Calculated properties

At the PBEsol level, the (110) MgScNi surface [#123] (4.5 Å film) shows a WF of 3.6 eV.

According to PBEsol, ordered KI0.75Cl0.25 [#221] has an E_f of -1.7 eV atom⁻¹.

According to HSE06, Nb_Ti in TiIrRhIn [#119] (1 in 8) has an average DOS within approximately ±0.4 eV of the Fermi level of 0.258 states/eV per atom.

According to PET-OMat-S (machine-learned potential), Li6P2Te3Se5 [#1] has a mean atomic volume of 26 Å^3/atom.

According to HSE06, a neutral Cu-on-Ag antisite in AgCu6 [R-3] (28-atom cell, Cu-rich) (remark: doubtful: it includes the strain energy of another functional's geometry) has an energy of formation of 0.0 eV.

According to HSE06, As substituting for O (next to 1 Ti) in Ruddlesden-Popper Sr2TiO4 [I4/mmm] (1 in 20) has a computed HOMO-LUMO gap of 0.000 eV, a M_tot per cell of 1 μB and a maximum site-projected spin moment of 0.476 μB.

According to rVV10, a neutral S vacancy in Hf2Zr2SSe7 [P3m1] (48-atom cell, from the pure elements) has an energy of formation of 4.0 eV.

At the r2SCAN level, Ti8N3O [#12] shows a cell parameter a of 9.539 Å, a b-axis lattice constant of 5.966 Å and a lattice constant c of 7.025 Å.

At the PBEsol level, Ge_Ga (site 2 of 2) in Sc5Ga3 [#12] (1 in 12) shows an average DOS within approximately ±0.4 eV of the Fermi level of 0.955 states/eV per atom.

At the r2SCAN+D4 level, the (100) Ag2InGaSe2Te2 surface [#5] (9.3 Å film) (remark: doubtful: it includes the strain energy of another functional's geometry) shows a surface energy of 0.5 J/m².

At the PBEsol+D3 level, the (11-20) surface of InAl3P2Sb2 [R3m] (8.4 Å film) shows a CBM depth below vacuum of 4.0 eV.

At the WC level, the (100) Cd3Zn2SeTe4 surface [#44] (8.8 Å film) shows a CBM depth below vacuum of 3.6 eV.

According to PET-OMAD-S (machine-learned potential), the (100) La2Rh2Bi surface [#127] (7.7 Å film) has a surface energy of 0.9 J/m².

According to mBEEF, a 2D sheet of BiSF [#156] (2 layers) (remark: doubtful) has a VBM depth below vacuum of 7.5 eV.

According to r2SCAN, TaMo2Si6 [#12] has a mean atomic volume of 14 Å^3/atom.

At the N12 level, TiTa3Co7Cu [P3m1] shows an average DOS within approximately ±0.4 eV of the Fermi level of 1.535 states/eV per atom, a DOS spin polarization near EF of -9.42 % and a maximum site-projected spin moment of 0.622 μB.

At the HSE06 level, a neutral In vacancy (next to 2 As and 2 P) in In3Ga3P4As2 [Pmm2] (24-atom cell, from the pure elements) (remark: doubtful: it includes the strain energy of another functional's geometry) shows an energy of formation of 3.0 eV.

According to rMS-RPBEl, Ta substituting for Nb (14-fold site) in Nb6CP2 [C2/m] (1 in 18) (remark: doubtful: it includes the strain energy of another functional's geometry) has a ΔE_sub of 0.1 eV.

According to HSE06, As_Sb (site 2 of 2) in In3GaP2Sb2 [#1] (1 in 8) (remark: doubtful: it includes the strain energy of another functional's geometry) has a ΔE_sub of -0.3 eV.

At the PBEsol level, H_i^{0} in Cs2RuCl2Br4 [#139] (36-atom cell) shows an average DOS within approximately ±0.4 eV of the Fermi level of 0.456 states/eV per atom, a DOS spin polarization near EF of -83.88 %, a M_tot per cell of 7 μB and a maximum site-projected spin moment of 1.228 μB.

At the MACE-MPA-0 (machine-learned potential) level, Pt_Ge in kesterite CZGeS (1 in 4) shows a ΔE_sub of 1.4 eV.

According to HSE06, Al substituting for Hf in HfSi2 [C2/c] (1 in 10) has a ΔE_sub of 3.8 eV.

According to PBEsol, the (11-20) Pb2CdSTe2 surface [#164] (6.5 Å film) has a surface energy of 0.4 J/m².

At the LDA level, V_Ag^{0} in Ag2CrGaO4 [#12] (32-atom cell) (remark: doubtful) shows a M_tot per cell of 0.196 μB and a maximum site-projected spin moment of 2.508 μB.